Calculated properties

With HSE06, we obtain for Na10Co4O9 [P-1] a computed least direct gap of 3.12 eV.
With HSE06, we obtain for Na2NpO3 [C2/m] a computed least direct gap of 3.34 eV.
Calculations on RbLiBi2Se4 [Cmcm] with r2SCAN+rVV10 yield a computed least direct gap of 0.98 eV and a computed band gap with spin-orbit coupling of 0.20 eV.
Calculations on EuCrOsO6 [P-31c] with HSE06 yield a computed least direct gap of 0.75 eV.
Calculations on C18H19NO [P-1] with HSE06 yield a computed least direct gap of 4.11 eV and a computed band gap with spin-orbit coupling of 4.09 eV.
With HSE06, we obtain for Tl3YPu2Se6 [C2/m] a computed least direct gap of 1.98 eV.
With r2SCAN+rVV10, we obtain for C8H24O12Si8 [R-3] a computed least direct gap of 6.19 eV.
With HSE06, we obtain for La2Ta2O7F2 [C2/m] a computed least direct gap of 5.04 eV, a computed band gap with spin-orbit coupling of 4.61 eV and a computed least direct gap with spin-orbit coupling of 4.97 eV.
With r2SCAN+U, we obtain for Bi17W3O34 [P1] a computed least direct gap of 1.82 eV and a computed band gap with spin-orbit coupling of 1.58 eV.
Calculations on K5PaO5 [C2/m] with r²SCAN yield a computed least direct gap of 2.62 eV and a computed band gap with spin-orbit coupling of 2.35 eV.
With r²SCAN, we obtain for Ag2ZrTeO6 [Fm-3m] a computed least direct gap of 2.64 eV and a computed band gap with spin-orbit coupling of 2.23 eV.
With HSE06, we obtain for HgBeTe2 [Cm] a computed least direct gap of 1.56 eV, a computed band gap with spin-orbit coupling of 1.34 eV and a computed least direct gap with spin-orbit coupling of 1.34 eV.